Formula & Space group & System & Theory & Calculated band gap [eV] \\
\hline
TaCr2 & P63/mmc & - & DFT (r2SCAN) & 0.0 \\
Li3Mo2AlO6 & C2/m & (100)-oriented surface, film thickness 4.5 Å & DFT-LDA & 0.0 \\